DFT results

Q: What does r2SCAN on r2SCAN+rVV10 geometries give for a C atom (in C12H29N3Ta; bonded to N and 3 C) of the adsorbed product of the step Ta(NtBu)(NEt2)3 → Ta(NtBu)(NEt2)2* + NEt2* on bare (100) face of TiN (coverage 0.86 per nm²) (remark: the product may have lower forms; the hole is probably overscreened in this small cell)?
A: The Bader charge of C with the core hole (hole charge included) is -0.64 e and the Bader electron gain ΔN of the adsorbate in response to core ionization (overestimates the transferred charge) is 0.67.

Q: What does ωB97M-V/C-PCM//B3LYP-D4 give for the aqueous cleavage of the Al-N bond of AlCl2(H2O)-NHAl(OH)2(H2O) (a cluster model of AlN) by F⁻ (3 further explicit waters, etchant at 1 mol/L, a path on which the metal first binds the new group) (remark: this method missed its lab check; the change with temperature is unreliable; the metal has fewer neighbors than in many solids, so may react far more easily than its film; the metal may hold too few waters; ωB97M-V's barriers on metals are below measured ones; forms with a further bridge, which can be much lower, were left out)?
A: The log10(k_Eyring/s⁻¹) per bond at 80 °C with 1 mol/L etchant is 5.2.

Task: estimate the B3LYP-D4/C-PCM result for the third reaction intermediate for water-induced rupture of the Si-O bond in a Si(OH)2F-OSi(OH)3 cluster representing SiO2, in aqueous solution (6 further explicit waters, in pure water, associative path; at this point: adduct).
Answer: interatomic distance r(Si-O) for the bond to the departing group 1.984 angstrom

Task: estimate the r2SCAN+rVV10 result for an interstitial W atom in GaAlSb2 (P-4m2) (an ordered alloy).
Answer: net atomic charge of W from Bader analysis, defect charge state +2 0.16 e, net atomic charge of W from Bader analysis, defect charge state +1 -0.03 e and net atomic charge of W from Bader analysis, defect charge state 0 -0.19 e

Q: What does HSE06 band edges on the r2SCAN+rVV10 line-up give for a shorted capacitor of wurtzite Al0.86Sc0.14N (0001) between V-ended VN(111) electrodes (8 cation planes thick, ordered alloy with zigzag chains of the rarer cation, rock-salt VN strained to fit the film, abrupt single-domain model) (remark: this method missed its lab check)?
A: The Schottky barrier for electrons ΦBn (P away from the contact) is 1.46 eV, the conduction-band offset from the electrode Fermi level (P toward the interface) is 2.43 eV, the hole injection barrier at the electrode from which the polarization points away is 3.41 eV and the φBp at the interface where P points from the film into the electrode is 2.45 eV.

Task: estimate the HSE06 on r2SCAN geometries result for an O atom (bonded to 2 Ga and 1 Zn; 2.80 Å from the defect) at an O vacancy with one H 3.9 Å away (charge -1; as H on metal; the missing O was bonded to 2 Ga and 1 Zn; the metals nearest to the vacant site are Ga at 1.3 Å, Ga at 2.1 Å, In at 2.1 Å, Ga at 3.3 Å and Ga at 3.4 Å) in amorphous phase of In-Ga-Zn-O with 1:2:1 cation stoichiometry (remark: such values missed their lab check; a learned potential made the glass; metals trap two of the electrons, and in HSE06 such forms are almost never as stable as charge +1).
Answer: ¹⁷O quadrupole coupling constant (C_Q) 5.86 MHz

Q: What does LC-ωPBE-D3(BJ)/SMD//B3LYP-D4 with no outer waters give for the aqueous ligand exchange reaction [Ge(OH)6]²⁻ + C9H7NO → [Ge(C9H6NO)(OH)5]²⁻ + H2O (ligand, in any protonation state: 8-hydroxyquinolinate) (remark: not checked against measurements, and ωB97M-V/SMD's mean absolute error on binding constants is 9.3 log units)?
A: The logarithm of the equilibrium constant (log_10 K) at 25 °C is -0.3.

Q: What does PBEsol on r2SCAN+rVV10 geometries give for an unsupported (211) nanosheet comprising 5 cationic layers of antipolar Pbca-HfO2 (indexed on a 10.0 × 5.2 × 5.0 Å cell, with 3 HF taken up on each face per 89 Å² cell) (remark: not checked against measurements; sensitive to the arrangement of H)?
A: The absolute vacuum-level difference between the two surfaces is 0.00 eV.

Task: estimate the transition-state theory on ωB97M-V//r2SCAN+rVV10 result for the reaction O-Hf(C5H5)2Me* + H2O → O-Hf(C5H5)2(OH)* + CH4 (co-reactant's ligand exchange; following O-H* + HfCp2Me2 → O-Hf(C5H5)2Me* + CH4; the grafted Hf is bonded to one O of the surface) on α-cristobalite SiO2(101) surface with a single-silanol density of 4.9 nm⁻² (1.63 nm² cell) (remark: r2SCAN+rVV10 missed its lab check on barriers; the saddle may be that of another motion).
Answer: log10 k_ads→TS (k in s⁻¹) at 300 °C 3.5 and log10 k_ads→TS (k in s⁻¹) at 400 °C 4.9

Q: What does HSE06 ΔSCF on r2SCAN+rVV10 geometries give for a C atom (bonded to 2 H, C and Si) of intact adsorbed Si(nPr)(OMe)3 on hydroxyl-covered anatase TiO2(001) with a terminal OH density of 4.7 × 10¹⁴ cm⁻² (coverage 0.78 per nm²) (remark: its lab check passed, but had no case like this; the real surface's full reconstruction is left out)?
A: The EB(C 1s) (adsorbate-free surface E_vac = 0, calibrated to one experimental line) is 289.56 eV.

Task: estimate the HSE06 ΔSCF on r2SCAN+rVV10 geometries result for a B atom (in BCl2; bonded to 2 Cl, and to O of the surface) of reacted BCl3 (split into BCl2 (on O) and Cl (on In)) on clean bixbyite In2O3(111) surface (coverage 0.56 per nm²) (remark: its lab check passed, but had no case like this; other products may be lower).
Answer: EB(B 1s) (adsorbate-free surface E_vac = 0, calibrated to one experimental line) 197.85 eV

Q: What does HISS give for the complex formed by an O-site vacancy and substitutional S on the O site in wurtzite ZnO (net spin 0 μB at charge +2 and 1 μB at charge +1, in a metastable form at charge +1) (remark: one charge is never the lowest (negative U); from an extrapolated curve; such values missed their lab check)?
A: The reorganisation energy λ for q = +1, starting at the q = +2 equilibrium geometry is 1.25 eV and the dimensionless Huang–Rhys coupling constant S for the defect relaxing in charge state +1 from its charge +2 geometry is 66.

Task: estimate the HSE06 result for substitutional Au on the Ga site in 3C-GaP (charge +1, spin 3/2, about Td symmetry, nucleus: Ga with 4 P at 2.36 Å, 7.7 Å from the atom with the most spin, mean of 12 alike) (remark: the ground state is unsure).
Answer: spin density integrated over the atom's Voronoi cell 0.005 electrons, site-projected net spin of p character (PAW sphere) 0.004 electrons and d-orbital spin population in the atom's PAW sphere 0.002 electrons

Q: What does rev-vdW-DF2 give for the dissociation of Mo(C6H6)(CO)3* into Mo(C6H6)(CO)2* and CO* on the Mo(110) surface precovered with CO at 9.1 nm⁻² (1.75 nm² cell) (remark: this method missed its lab check on clean surfaces' barriers; the barrier may be too high, as the path starts above the reactants' lowest state)?
A: The activation energy from the adsorbed reactant is 1.77 eV and the ΔEa,app (covered − clean), with gas-phase reference states is 1.83 eV.

Q: What does HSE06 give for P on Al's site in wurtzite AlN (P63mc) (net spin 1 μB at charge -3 and 0 μB at charge -4) (remark: one charge is never the lowest (negative U); an unsure charge correction)?
A: The ΔQ in the one-dimensional configuration coordinate diagram (-3/-4) is 1.54 amu^½ Å and the largest single-atom relaxation between charge states -3 and -4 is 0.23 angstrom.

Q: What does RPBE on r2SCAN geometries give for Li-for-W substitution in amorphous W36Si14N50 (mean over sites) (remark: not checked against measurements; a learned potential made the glass; the glass settled further at some sites; sites were chosen for an easy hop of the host's atom)?
A: The ΔE‡ for the hop into a neighboring W vacancy is 0.30 eV.